a mean-field microkinetic model on r2SCAN+rVV10//rev-vdW-DF2 (worse than guessing on published processes) run on thermal ALD of Mo3Si on Si-terminated Mo3Si(110) from Mo(C6H6)2, then SiH2I2, doses: 10 Pa for 2 s then 100 Pa for 10 s, with 5 s purges (remark: this model missed its lab check; the model has no sink for the precursor's carbon, so any that stays limits growth; some by-products' volatility is assumed; no growth of Mo3Si, with solid SiC favoured; that may be false, as this functional puts deposition too far uphill; the lack of growth may be false, as a ligand can't leave in the model) finished: net Mo GPC at 200 °C = 0.00 atoms/nm², net Si GPC at 200 °C = 0.00 atoms/nm²